formula	space group	functional	remark	ΔHf [eV/atom]	lab value
monoclinic VSnPt2Se8	C2/m	r²SCAN+rVV10	doubtful: it includes the strain energy of another functional's geometry	-0.48	-
monoclinic NbCr2Se6	C2/m	rVV10	-	-0.55	-
Sc4CS3	Cmmm	DFT (PBEsol)	-	-1.73	-
trigonal Ba3Zr2PbO9	P-3m1	MACE-MPA-0 (machine-learned potential)	-	-2.87	-
CoTe2	C2/m	r2SCAN meta-GGA	-	-0.16	CoTe2 (Pnnm): formation enthalpy -19.5 kcal/mol (measured at 603-723 K, corrected to 298 K with estimated heat capacity change, emf cell)
rhombohedral Sn4S7O	R3m	HSE06 hybrid DFT	-	-0.52	-
rhombohedral Ca2Pd3Ga	R-3m	DFT-LDA	doubtful: it includes the strain energy of another functional's geometry	-0.84	-
LiNbO3-type zinc metagermanate	-	r2SCAN meta-GGA	-	-1.73	-
ZnHgGe2P3As	P1	DFT (PBEsol)	-	-0.09	-
orthorhombic Rb2IBrF2	Cmcm	SevenNet-l3i5 (machine-learned potential)	-	-1.90	-
Mg2La3Ag	P4/mmm	PET-OMAD-S (machine-learned potential)	-	-0.22	-
C49 hafnium digermanide	-	MACE-MPA-0 (machine-learned potential)	-	-0.50	-